{"formula": "Mg2Lu Laves phase", "xc": "r2SCAN", "closest Mg–Mg contact distance [Å]": 2.90, "d_NN(Lu–Mg) [Å]": 3.46}